Simulation summary

Mo₃WS₂Te₆ (space group Pm, monoclinic), neutral Vac_Te defect (site 1 of 6), 24-atom cell, from the pure elements by OFR2 (remark: doubtful: it includes the strain energy of another functional's geometry) -> formation energy 2.60 eV
AlCu₅Pt₆ (space group Cmmm, orthorhombic) by PBEsol -> volume 13.4 Å³ per atom